Rh2Pd3 [I4/mmm, No. 139]
functional: SOGGA
density of states within about 0.2 eV of the Fermi level: 1.802 states/eV per atom

TiNbC2 [R3m, No. 160]
functional: TM
density of states within about 0.2 eV of the Fermi level: 0.480 states/eV per atom
mean Fermi velocity: 3.200 10⁵ m/s